Simulation summary

The reaction La(acnac)2* + Cl* + Hacnac(g) → La(acnac)3* + HCl(g) (acnac = 4-iminopent-2-en-2-olate) at a top La atom (originally bonded to 8 Cl) on (10-10)-oriented LaCl3 surface (1.96 nm² supercell) was studied in RPBE//r2SCAN+rVV10 (remark: not checked against measurements; a state may be metastable), where its energy of reaction for ligand uptake equals 1.22 eV.

Ti-for-Hf substitution in a monoclinic HfO2(001) stack with Ti3AlC(001) electrodes on both sides (monoclinic HfO2 region, 8.4 Å away from the last atomic plane of the electrode at interface 2, bonded to 7×O, 7.5×10¹³ cm⁻²) was studied in DFT-HSE06 (remark: one site in one model; includes a false magnetism of the electrode; far spins add noise; a hybrid's energy for a metal is a doubtful reference; not checked against measurements), where its ΔH_f at the metal electrode's Fermi level, hcp Ti and hcp Hf references equals 0.66 eV.

Within DFT-r2SCAN, an unsupported Ø 0.57 nm nanowire with [111] axial orientation, made of AlOs [#221] (10 atoms/cell, cell formula Al5Os5) (remark: this method missed its lab check on elements' work functions; partly reconstructed from the ideal cut; magnetic here, unlike the bulk, perhaps spuriously) is found to have a work function Φ of 4.58 eV.

Within r2SCAN on r2SCAN+rVV10 geometries, a surface Ga atom (bonded to 5 O, and to O of the adsorbate; 1.8 Å below the adsorbate-free surface's top heavy atom) beside the adsorbed product of the step O-GaEt2* + N2O → O-GaEt(OEt)* + N2 (earlier: GaEt3 binds at O-H and loses Et as C2H6) on hydroxylated β-Ga2O3(010) surface with 5.8 terminal and 5.8 bridging OH groups per nm² (0.73 nm⁻² coverage) (remark: the product may have lower forms) is found to have a Bader effective charge of gallium in the ground state of 1.99 e and a Bader charge on Ga in the core-hole state, including the charge of the hole of 2.40 e.

The etch step (*O)3Si(OH) + HF(g) + HF(g) → (*O)2SiF(OH) + *OH + HF(g) (HF breaking the Si-O back bond, with a second HF as the proton's relay) on amorphous SiO2 (4.1 OH/nm²) (one Si at the site coordinated before the step to O at 1.60, 1.63, 1.64 and 1.64 Å, 1.45 nm² simulation cell) was studied in rev-vdW-DF2//r2SCAN+rVV10 (remark: r2SCAN+rVV10 missed its lab check on barriers; one patch of a glass that a learned potential made; one site of one small amorphous model; the surface is metastable, as it has a lower form), where its E_a from the adsorbed state equals 1.23 eV.

Within ωB97M-V//r2SCAN+rVV10, the ligand transfer F* + AlCl(CH3)2 → CH3* + AlFCl(CH3), which hands CH3 to a top Zr atom (originally bonded to 6 F; already with 2 CH3 in place of as many F) on β-ZrF4 (100) surface (1.54 nm² supercell) (remark: r2SCAN+rVV10 missed its lab check on barriers; a higher saddle may lie on the way; a lower path may exist; the barrier may be largely the molecule's release from another site; the saddle may be that of another motion) is found to have an energy of the TS referenced to the separated reactants of 0.68 eV.

Palladium diffusing by the vacancy mechanism in Os [#194] (Os-site substitutional–vacancy pair, vacancy also on the Os site) was studied in RPBE on r2SCAN geometries (remark: not checked against measurements), where its migration barrier within the (001) plane equals 2.97 eV, its E_m (3D), upper bound equals 3.14 eV, its E_saddle,max (solute hops) − E_min (solute–vacancy pair) equals 2.01 eV and its impurity–vacancy binding energy (positive if attractive) equals 0.37 eV.

Within r2SCAN-D4//ωB97X-D3(BJ), Ga(C2H5)2(CH3O) + CH3OH → Ga(C2H5)(CH3O)2 + C2H6 (gas-phase protonolysis) is found to have a ΔH_r(T = 298 K) of -83.3 kJ mol⁻¹.

A surface Al atom (bonded to 3 O, and to S of the adsorbate; level with the adsorbate-free surface's top heavy atom) beside reacted EtSH (split into C2H5S (on Al) and H (on O)) on bare a-Al2O3 surface (0.90 nm⁻² coverage) was studied in HSE06 ΔSCF on r2SCAN+rVV10 geometries (remark: its lab check passed, but had no case like this; one small patch, and a learned potential made the glass; its calibration, in a metal, may not carry over; other products may be lower), where its Al 2p3/2 binding energy (referenced to the vacuum level of the adsorbate-free surface, calibrated to one measured line) equals 79.30 eV.

Within LAK on r2SCAN geometries, an O atom (bonded to 1 Ga and 2 Zn; 3.36 Å from the defect) at an O vacancy (charge 0; the missing O was bonded to 1 In and 2 Ga; nearest metals In at 1.7 Å, Ga at 1.8 Å, Ga at 2.6 Å, Ga at 3.1 Å and In at 3.8 Å) in amorphous In-Ga-Zn oxide (In:Ga:Zn = 3:2:1) (remark: such values missed their lab check; a learned potential made the glass) is found to have a ¹⁷O quadrupole coupling constant (C_Q) of -4.49 MHz.

The O-S pair (O off-centre on a vacant Ir site and S off-centre on a vacant Ir site) in Ir [Fm-3m] (108-site supercell, 3.86 Å apart, on lattice sites 3.85 Å apart, sharing no host neighbours, O beside 3 Ir, S beside 4 Ir) was studied in DFT-r2SCAN, where its minimum S-Ir distance equals 2.31 Å and its off-center displacement of S equals 0.73 Å.

Within rev-vdW-DF2, F adsorbed on Rh(100) (1.7 × 10¹⁴ F atoms/cm², lowest-energy position) is found to have a vertical offset of F above the highest atoms of the clean substrate of 1.62 Å, a F–Rh nearest-neighbour distance of 2.11 Å and a q_Bader(F) of -0.60 e.

Within DFT-HSE06, a molybdenum-on-zirconium substitution (Mo_Zr) in ZrSiO4 [#141] (μ_i = μ_i(pure element) for every species) (remark: a hybrid suits this metal reservoir poorly; not checked against measurements) is found to have an E_form (E_F at midgap) of 6.82 eV, a favored charge state for the Fermi level at the gap center of 0.00 e, a formation energy (charge +2, Fermi level at VBM) of 2.30 eV, a formation energy (charge +1, Fermi level at VBM) of 3.90 eV, a formation energy (charge 0, Fermi level at VBM) of 6.82 eV and a formation energy (charge -1, Fermi level at VBM) of 11.04 eV.

Within CCSD(T)//ωB97X-D3(BJ), the gas-phase dissociative ionization e⁻ + MoCp(OMe) → MoCp⁺ + OCH3 + 2 e⁻ (remark: not checked against measurements) is found to have a thermochemical threshold E_th(0 K) of 10.86 eV.

Within RPBE, a regular Si-Ge bond near the interface of SiO2 on Ge(001) (0.2 Å into the amorphous SiO2 from interface 2, total charge 0, reaction: Si-Ge + H2O → Si-OH + H-Ge) (remark: one path at one site in one model; not checked against measurements) is found to have a forward activation energy of 0.90 eV, a reverse barrier of 0.80 eV and a reaction energy of 0.10 eV.

An In atom (bonded to 6 O; 2.75 Å from the defect) at interstitial H (charge +1; as a hydroxyl; nearest metals Zn at 2.4 Å, Zn at 2.5 Å, Zn at 2.5 Å, In at 2.8 Å and Zn at 2.9 Å) in amorphous In-Zn oxide (In:Zn = 2:1) was studied in DFT-r2SCAN (remark: not checked against measurements; a learned potential made the glass; without the cell's charged background, about 0.2 eV higher per unit of positive charge; with the core hole its sign may differ), where its In 1s BE shift (initial state only) vs. mean In BE of the defect-free film equals -0.16 eV and its initial-state In 1s core-level shift (CLS) from the same atom's binding energy in the pristine structure equals 0.35 eV.